First-principles data

Compound	Case	Method	Remark	Au self-force constant along the softest principal axis [eV/Å²]	Intermediate principal value of the onsite force-constant tensor Φii of the gold atom [eV/Å²]	Largest eigenvalue of the on-site force-constant matrix of Au [eV/Å²]
4H-SiC	substitutional Au on the Si site (Au_Si), polytype 4H, site Si(h), charge state 0, 3 unpaired e⁻	DFT-PBEsol	from a small supercell, whose images affect the defect strongly	13.0	13.1	13.1